Q: What does B3LYP-D4/C-PCM give for the third transition state for cleavage of the Mo–O bond in the MoO3 cluster model MoO2(OH)-OMoO2OH by HF2⁻ in aqueous solution (6 further explicit waters, etchant at 1 mol/L, a path on which the metal first binds the new group; at this point: Mo-O breaks)?
A: The distance between the central Mo and the leaving O is 3.322 Å and the magnitude of the imaginary vibrational frequency is 42 cm⁻¹.

Task: estimate the ωB97X-V result for the transition state of the gas-phase reaction MoO2(acac)2 + SiH(NH2)3 → MoH(O)2(acac) + Si(NH2)3(OC(CH3)(CHC(O)(CH3))) (singlet path; second reactant: a molecular model of a hydride on nitride; surface modeled: silicon nitride; acac: acetylacetonate).
Answer: breaking Mo–O bond length 2.23 Å, Mo-O Mayer bond order (breaking bond) 0.30, breaking Si–H bond length 1.71 Å, Si-H Mayer bond order (breaking bond) 0.36, r_Mo–H (forming bond) 1.79 Å and Mayer bond index for the forming Mo-H bond 0.57